Compound  Space group  System  Theory  Remark  Result
hydroxylated α-cristobalite SiO<sub>2</sub>(101) (single silanols, 4.9 OH/nm²)  -  band of the Si-O stretch of OH bonded to Si (mixed with the symmetric N-C stretch of CH3 bonded to N; one mode per cell) at the reacting site after the step O-H* + HfCp(NMe2)3 → O-Hf(NMe2)3* + CpH, in-plane cell area of 1.6 nm²  DFT (PBEsol)  such values missed their lab check in r2SCAN+rVV10; the product may have lower forms  harmonic vibrational frequency 972 cm⁻¹
zinc-blende AlP  -  Mg interstitial, [defect] = 1×10²⁰ cm⁻³, q = +2, ignoring scattering from mobile carriers  PBEsol (partly with r2SCAN force constants) + T-matrix and Boltzmann transport  the same calculation in r2SCAN missed its lab check on dopants that give free carriers; the defect's scattering is probably a little low  lattice thermal conductivity κ<sub>L</sub> at room temperature for a boundary mean free path of 20 nm 8.82 W/(m·K); lattice thermal conductivity κ<sub>L</sub> at room temperature for a boundary mean free path of 100 nm 17.8 W/(m·K); lattice thermal conductivity κ<sub>L</sub> at room temperature for a boundary mean free path of 1000 nm 34.6 W/(m·K)
monoclinic HfO2  P21/c  Sc on Hf's site next to Zr on Hf's site, charge 0, spin 1/2, about C1 symmetry, nucleus: O with 3 Hf at 2.04 to 2.18 Å, 2.71 Å from the atom with the most spin  HSE06 hybrid DFT  -  isotropic hyperfine interaction with the oxygen-17 nucleus -10.3 MHz; ¹⁷O dipolar hyperfine coupling T (A∥ = a<sub>iso</sub> + 2T) -9.25 MHz; N↑ − N↓ in the atom's Voronoi cell 0.052 electrons; N<sub>s</sub>↑ − N<sub>s</sub>↓ in the atom's PAW sphere 0.002 electrons; p-orbital spin population in the atom's PAW sphere 0.048 electrons
Ge on Hf's site near the interface of monoclinic HfO2(001) on amorphous SiO2  -  0.5 Å into the monoclinic HfO2 from interface 2, at a site bonded to 7 O  TASK  one site in one model; a metastable level in HSE06; includes a wider rearrangement of the stack; involves a charge at which the stack's own anions bond to each other; the same calculation in HSE06 missed its lab check  thermodynamic transition level ε(+2/+1) referenced to the valence band maximum of monoclinic HfO<sub>2</sub> 0.75 eV
a-InGaZnO (In:Ga:Zn = 5:1:3)  -  O atom (bonded to 1 Ga and 2 Zn; 3.92 Å from the defect) at interstitial H (charge -1; as a hydroxyl; nearest metals Zn at 2.6 Å, Zn at 2.6 Å, In at 2.6 Å, In at 2.6 Å and Ga at 2.7 Å)  r2SCAN meta-GGA  not checked against measurements; a learned potential made the glass; metals trap two of the electrons, and in HSE06 such forms are almost never as stable as charge +1; includes a lasting rearrangement of the glass; without the cell's charged background, about 0.2 eV higher per unit of positive charge; with the core hole its sign may differ  initial-state O 1s binding energy relative to the average for oxygen in the defect-free film -0.55 eV; initial-state contribution to the O 1s binding energy shift, referenced to the same atom with no defect present -0.03 eV
a-InGaZnO (In:Ga:Zn = 2:3:1)  -  O atom (bonded to 1 Ga and 2 Zn; 2.52 Å from the defect) at interstitial H (charge -1; as a hydroxyl; nearest metals Zn at 2.3 Å, Zn at 2.4 Å, Ga at 2.5 Å, Ga at 2.6 Å and Zn at 2.7 Å)  LAK on r2SCAN geometries  such values missed their lab check; a learned potential made the glass; metals trap two of the electrons, and in HSE06 such forms are almost never as stable as charge +1  C_Q (e²qQ/h) of ¹⁷O 5.04 MHz
clean Al(111) surface  -  band of the antisymmetric Mo-Cl stretch of Cl bonded to Al and Mo (mixed with the antisymmetric Al-Mo stretch of Mo bonded to four Al and four Cl; Al-Cl stretch of Cl bonded to Al and Mo; one mode per cell) at the reacting site after the step MoCl5 → MoCl4* + Cl*, in-plane cell area of 1.1 nm²  DFT (PBEsol)  the product may have lower forms  average length of the stretching bonds 2.404 Å
clean (10-10)-oriented AlN surface  -  surface Al atom (bonded to 3 N, and to F of the adsorbate; 0.1 Å below the adsorbate-free surface's top heavy atom) beside intact adsorbed hexafluorobutadiene, surface coverage 1.08 nm⁻²  r2SCAN ΔSCF on r2SCAN+rVV10 geometries  its lab check passed, but had no case like this; its calibration, in a metal, may not carry over; at best metastable, as a reacted form is lower  E<sub>B</sub>(Al 2p3/2) (adsorbate-free surface E<sub>vac</sub> = 0, calibrated to one experimental line) 78.30 eV
monoclinic ZrO<sub>2</sub>  -  Si atom occupying a Zr lattice site neighboring a Si atom occupying a Zr lattice site, charge -1, spin 1/2, about C1 symmetry, nucleus: Zr with 7 O at 2.08 to 2.46 Å, with the most spin  DD-PBE0 on HSE06 geometries  not checked against measurements; this charge is never the stable one  C<sub>Q</sub>(⁹¹Zr) -31.8 MHz
a-InGaZnO<sub>4</sub> at a low density of 5.53 g/cm³  -  In atom (bonded to 5 O; 3.87 Å from the defect) at an O vacancy with one H 2.2 Å away (charge -1; as H on metal; the missing O was bonded to 2 In and 1 Ga; the metals nearest to the vacant site are In at 1.4 Å, In at 1.9 Å, Ga at 2.9 Å, Zn at 3.0 Å and Ga at 3.1 Å)  HSE06 on r2SCAN geometries  such values missed their lab check, which had only other elements; a learned potential made the glass; it may ionize in a larger cell; metals trap two of the electrons, and in HSE06 such forms are almost never as stable as charge +1  nuclear quadrupole interaction constant C_Q(¹¹⁵In) -264 MHz
AlH(Me-amd)* decomposition to AlH* and Me-amd* on Co(0001)  -  Me-amd: N,N'-dimethylacetamidinate  r2SCAN+rVV10//rev-vdW-DF2  this method puts whole depositions too far uphill  energy change of the surface reaction, each species adsorbed on its own 0.76 eV
clean Ir(111) surface  -  surface Ir atom (bonded to 9 Ir, and to Si of the adsorbate; 0.1 Å above the adsorbate-free surface's top heavy atom; one of 2 alike) beside intact adsorbed SiCl2, surface coverage 0.98 nm⁻²  r2SCAN on r2SCAN+rVV10 geometries  at best metastable, as a reacted form is lower  ground-state Bader charge of Ir -0.51 e; Bader charge on core-ionised Ir, counting the hole's positive charge -0.62 e
wurtzite GaN  P6<sub>3</sub>mc  Ca atom occupying a Ga lattice site neighboring a Mn atom occupying a Ga lattice site, charge -1, spin 2, about Cs symmetry, nucleus: Ca with 4 N at 2.22 to 2.26 Å, part of the defect, 3.15 Å from the atom with the most spin  HSE06 hybrid DFT  the isotropic part lacks core polarization  smallest-magnitude principal value of the ⁴³Ca hyperfine tensor 0.06 MHz; ⁴³Ca hyperfine tensor eigenvalue of intermediate absolute value 0.27 MHz; largest principal ⁴³Ca hyperfine interaction constant by absolute value -0.34 MHz
θ-Al<sub>2</sub>O<sub>3</sub>  -  O-site vacancy, O site, CN = 3 (Al), d<sub>avg</sub> = 1.83 Å, M = 0 μB (q = +2), 1 μB (q = +1)  r2SCAN meta-GGA  one charge is never the lowest (negative U); one vibration describes it poorly; such values missed their lab check  Huang–Rhys S of the final charge state +2 after a vertical transition at the geometry of charge state +1 58; effective harmonic phonon energy of the q = +2 potential energy curve in the +2/+1 configuration coordinate diagram 37 meV; Huang–Rhys S of the final charge state +1 after a vertical transition at the geometry of charge state +2 52; effective harmonic phonon energy of the q = +1 potential energy curve in the +2/+1 configuration coordinate diagram 39 meV; FWHM at 0 K of the luminescence from electron capture by a centre of charge +2 0.49 eV
reaction Ru(acac)3* → Ru(CH<sub>3</sub>C(O)CHC(CH<sub>2</sub>)O)(acac)2* + H* on Ru(10-15) precovered with 5.9 Al per nm²  -  1.69 nm² cell, acac: acetylacetonate  RPBE//rev-vdW-DF2  -  E<sub>TS</sub> − E(gas-phase reactant) 0.53 eV
solution-phase equilibrium C<sub>2</sub>H<sub>8</sub>O<sub>7</sub>P<sub>2</sub> + [TiO(H<sub>2</sub>O)<sub>5</sub>]²⁺ ⇌ [Ti(C<sub>2</sub>H<sub>8</sub>O<sub>7</sub>P<sub>2</sub>)(OH)<sub>2</sub>(H<sub>2</sub>O)<sub>2</sub>]²⁺ + 2 H<sub>2</sub>O (solvent: water)  -  ligand, in any protonation state: 1-hydroxyethane-1,1-diphosphonate  ωB97M-V/SMD//B3LYP-D4 with 12 explicit outer waters  not checked against measurements, and ωB97M-V/SMD's mean absolute error on binding constants is 2.5 log units; a species often fell apart among outer waters  log_10 K (25 °C) 5.6; standard molar Gibbs energy of reaction at 25 °C -31.8 kJ mol⁻¹
nickel silicide (Ni<sub>2</sub>Si)  Pnma  Ca atom occupying a Si lattice site, chemical potentials bounded by the elemental phases or spontaneous vacancy formation, competing compounds not considered  PBEsol on r2SCAN geometries  not checked against measurements  solution energy of Ca under Ni-rich conditions, relative to bulk Ca 1.06 eV; solution energy of Ca under Si-rich conditions, relative to bulk Ca 2.93 eV
(0001) face of hexagonal-phase La<sub>2</sub>O<sub>3</sub> after hydroxylation, with OH at an areal density of 10.0 nm⁻²  -  N atom (in C6H6N; bonded to H and C, and to 2 La of the surface) of the adsorbed product of the step OH* + aniline → NHPh* + H2O, surface coverage 0.83 nm⁻²  PBEsol ΔSCF on r2SCAN+rVV10 geometries  its lab check passed, but had no case like this; one of several forms of this termination; the surface is metastable, as it has a lower form; the product may have lower forms; a little less sure, as it converged slowly  E<sub>B</sub>(N 1s) (adsorbate-free surface E<sub>vac</sub> = 0, calibrated to one experimental line) 400.88 eV
SiO2 on Si(001)  -  O atom (bonded to 2 Si at 1.63 Å with an angle of 129°; 2.8 Å from the defect's centre; 2.1 Å into the amorphous SiO2 from the interface) at an O dangling bond (backed by one Si) with added OH (charge 0; 3.0 Å into the amorphous SiO2 from the interface) in a stack  HSE06 ΔSCF  atoms' shifts narrowly missed their lab check; one small model of the interface  oxygen 1s binding energy minus its average over the interior of the amorphous SiO<sub>2</sub> lacking the defect -0.48 eV
anion-doped polar o-Hf<sub>0.5</sub>Zr<sub>0.5</sub>O<sub>2</sub> with 3.12% of the anion sites occupied by N and 1.56% of the O sites vacant as charge compensation  -  film orientation (001), biaxial strain -2%, alloy model: one Hf<sub>16</sub>Zr<sub>16</sub>O<sub>61</sub>N<sub>2</sub> SQS, domain state: single, tensor axes: 1 = long axis, 3 = P direction from the fluorite reference  r2SCAN meta-GGA  not checked against measurements  second-order elastic constant C11 446 GPa; second-order elastic constant C22 409 GPa; second-order elastic constant C33 434 GPa; second-order elastic constant C23 155 GPa; second-order elastic constant C13 138 GPa; second-order elastic constant C12 197 GPa
SiHI2 adsorbed on Ru/Si-terminated CsCl-type RuSi(110) precovered with 16.5 Ru per nm²  -  in-plane cell area 0.97 nm²  rev-vdW-DF2  the program warned about an electronic state; an adsorbed state may be short-lived  shortest adsorbate-to-substrate I–Ru bond distance 2.63 Å; I–Si bond length in the adsorbate 2.75 Å; Si–H bond length in the adsorbate 1.53 Å
Ge(100)-(2×1) surface with every surface dimer terminated by one F per atom  -  etch step (*Ge)GeF3 + Br(g) → *Ge• + GeBrF3(g) (Br• breaking the last Ge-Ge back bond; once the site has reacted with 2 F2), surface area of 1.28 nm² per cell  r2SCAN+rVV10  not checked against measurements; other bonds change too  desorption energy of the product molecule 0.75 eV
rearranged form of bare β-Si3N4(0001), after adsorbing 9.3 Cl per nm²  -  reaction Cl(g) → Cl(surface), 1.50 nm² cell  r2SCAN+rVV10  not checked against measurements; a rebuilt layer, which a real surface needn't reach; its edge-sharing tetrahedra may be unusually reactive  average ΔE of reaction over the coverage range from zero to the present coverage -3.08 eV
clean Cu(111) surface  -  Si atom (bonded to 3 N and C) of intact adsorbed SiMe(NMe2)3, surface coverage 1.14 nm⁻²  r2SCAN on r2SCAN+rVV10 geometries  the hole is probably overscreened in this small cell  Bader charge on core-ionised Si, counting the hole's positive charge 2.59 e; number of electrons gained by the adsorbate on core-hole formation from Bader analysis, which overestimates the charge transfer 0.43